Simulation summary

[PET-OMAD-S (machine-learned potential)] Ca2Au3Ga (Pmm2, orthorhombic): GH = 23.43 GPa, polycrystalline Young's modulus (Hill) = 62.39 GPa, Poisson's ratio νH in the Hill approximation = 0.331, polycrystalline P-wave velocity = 3.122 km s⁻¹, transverse elastic wave velocity in the polycrystal = 1.568 km s⁻¹, Debye temperature derived from elastic moduli = 188.2 K
[DFT (LDA)] ZrAuAl (F-43m): GH = 60.71 GPa, polycrystalline Young's modulus (Hill) = 158.6 GPa, stiffness matrix element C11 = 203.6 GPa, stiffness matrix element C12 = 103.0 GPa, stiffness matrix element C44 = 68.84 GPa
[rVV10] H6S2IBr (R3m, rhombohedral): GH = 7.80 GPa, polycrystalline Young's modulus (Hill) = 19.98 GPa, stiffness matrix element C11 = 37.66 GPa, stiffness matrix element C12 = 13.09 GPa, stiffness matrix element C13 = 12.66 GPa, stiffness matrix element C33 = 12.19 GPa
[SevenNet-0 (machine-learned potential)] Hf2CoSn3 (Cmmm, orthorhombic): GH = 25.05 GPa, polycrystalline Young's modulus (Hill) = 69.38 GPa, Poisson's ratio νH in the Hill approximation = 0.385, polycrystalline P-wave velocity = 3.815 km s⁻¹, transverse elastic wave velocity in the polycrystal = 1.650 km s⁻¹, Debye temperature derived from elastic moduli = 194.5 K